Simulation summary

With PET-OMat-S (machine-learned potential), we obtain for rhombohedral Au3Sr (R-3m) a lowest optical phonon at the zone centre (negative if imaginary) of 32.53 cm⁻¹.
With DFT (r2SCAN), we obtain for orthorhombic Al4ScP3Se3 (Pmm2) a lowest optical phonon at the zone centre (negative if imaginary) of 45.83 cm⁻¹.
With DFT (PBEsol), we obtain for Al2Ga2SbAs3 (Pmm2) a lowest optical phonon at the zone centre (negative if imaginary) of 53.39 cm⁻¹.
With hybrid DFT (HSE06), we obtain for cubic AlBi3O (Pm-3m) (remark: doubtful) a lowest optical phonon at the zone centre (negative if imaginary) of -78.97 cm⁻¹.
With DFT-LDA, we obtain for tetragonal ordered AuMg0.5Zn0.5 (P4/mmm) (on the lattice of Au2AgZn) (remark: doubtful: it relaxed to a cell whose proportions differ from the given one's by over 8%) a lowest optical phonon at the zone centre (negative if imaginary) of 71.89 cm⁻¹.
With PET-OMat-S (machine-learned potential), we obtain for rhombohedral ordered Zr0.25Ti0.75S2 (R-3m) (at 1.5 GPa) a lowest optical phonon at the zone centre (negative if imaginary) of -78.86 cm⁻¹.
Calculations on rhombohedral Ga4InAs2P3 (R3m) with MACE-MPA-0 (machine-learned potential) yield a lowest optical phonon at the zone centre (negative if imaginary) of 44.53 cm⁻¹.
With hybrid DFT (HSE06), we obtain for Mg2AuGaSe4 (I-42m) (at 2 GPa) a lowest optical phonon at the zone centre (negative if imaginary) of 19.02 cm⁻¹.
Calculations on tetragonal AlAgSiSe4 (I-4) (+2% uniaxial strain along [001], other dimensions held) with DFT (PBEsol) yield a lowest optical phonon at the zone centre (negative if imaginary) of 51.90 cm⁻¹, a mean electronic relative permittivity of 7.482, a long-wavelength refractive index (mean over directions) of 2.735 and a birefringence (extraordinary less ordinary index) of -0.022.
Calculations on trigonal Sr3SSe2 (P-3m1) (at 1 GPa) with r2SCAN+D3(BJ) yield a lowest optical phonon at the zone centre (negative if imaginary) of 85.48 cm⁻¹, a mean electronic relative permittivity of 4.633, a long-wavelength refractive index (mean over directions) of 2.153 and a birefringence (extraordinary less ordinary index) of -0.002.
With DFT (r2SCAN), we obtain for MgTiIrRh (F-43m) a lowest optical phonon at the zone centre (negative if imaginary) of 184.8 cm⁻¹.
With DFT (PBEsol), we obtain for trigonal Ni2LuCaAs2 (P-3m1) a lowest optical phonon at the zone centre (negative if imaginary) of 75.23 cm⁻¹, a resistivity from phonons at 300 K (in the basal plane) of 13.98 μΩ cm, an electron-phonon coupling constant λ of 0.230 and an electrons' mean free path at 300 K of 9.710 nm.